First-principles data

Crystal; System; Functional; Remark; Initial-state Zn 1s core-level binding energy shift relative to the Zn average in the defect-free film [eV]; Initial-state Zn 1s core-level binding energy shift relative to the same atom in the defect-free structure [eV]
amorphous InGaZnO4 (cooled at 3 K/ps); "Zn atom (bonded to 4 O; 3.68 Å from the defect) at an O vacancy (charge +2; the missing O was bonded to 2 In, 1 Ga and 1 Zn; nearest metals Zn at 2.0 Å, In at 2.4 Å, Ga at 2.6 Å, In at 2.8 Å and Zn at 3.2 Å)"; r²SCAN; "not checked against measurements; a learned potential made the glass; without the cell's charged background, about 0.2 eV higher per unit of positive charge; with the core hole its sign may differ"; -0.78; -0.18